Computed values

[G0W0 from HSE06] MgV₂O₅ (Cmcm, orthorhombic): least direct gap within one spin by G0W0 from HSE06 = 4.76 eV, splitting of the conduction edge between the spins by G0W0 from HSE06 = 0.00 eV, band gap by G0W0 from HSE06 = 4.74 eV, splitting of the valence edge between the spins by G0W0 from HSE06 = 0.00 eV
[r²SCAN] Cs₂TlF₆ (Fm3̄m, cubic) (remark: the magnetic order is undecided): net moment = 0.11 μB per atom
[GGA-PBEsol] ordered Hf₀.₇₅Ti₀.₂₅N (R3̄m, rhombohedral): net moment = 0.00 μB per atom
[RPBE] TaRe (Pm3̄m, cubic), compare: elements: volume in RPBE = 16.63 Å³ per atom, formation energy in RPBE = -0.419 eV per atom
[r²SCAN] CaBeO₂ (I4̄2d, tetragonal): volume = 10.1 Å³ per atom
[r2SCAN+U] AcFeO3 (Pm-3m): volume = 12.6 Å³ per atom
[r²SCAN] L12 FeNi₃ (Pm3̄m, cubic): shear modulus = 105 GPa, Young's modulus = 270 GPa
[r2SCANh] Mn₅O₈ (C2/m, monoclinic): calculated band gap = 2.02 eV